Computed values

When orthorhombic Al4ZnAg2Pd (Amm2) (-1.6% biaxial strain parallel to (010)) is calculated with GGA-PBEsol, the calculated band gap is 0.00 eV.

When orthorhombic Ni4Sm7Eu4Mg9 (Cmmm) is calculated with PBE+U, the cell volume per atom is 26.5 Å³/atom.

We ran r²SCAN on cubic Zn3P2 (Pn-3m) and found that its E_f is -0.08 eV per atom. As measured, Zn3P2 (tetragonal, P42/nmc) has a formation enthalpy of -159 kJ/mol (298 K).

When SiFe2Al (Fm-3m) is calculated with GGA-PBE (remark: doubtful), the electronic density of states near the Fermi level (within about 0.4 eV) is 0.653 states/eV per atom.